Computed values

Calculations on a magnesium dopant on a gallium site paired with a hydrogen interstitial (Mg_Ga–H_i) in gallium arsenide (charge -1, spin 1/2, about Cs symmetry, nucleus: As with 3 Ga at 2.41 to 2.42 Å, 1 H at 2.55 Å and 1 Mg at 2.55 Å, 2.55 Å from the atom with the most spin) with r2SCAN on HSE06 geometries (remark: this charge is never the stable one; not fully relaxed) yield a quadrupole coupling eQVzz/h of ⁷⁵As of -99.7 MHz and a net spin on the atom (in its Voronoi cell) of 0.016 electrons.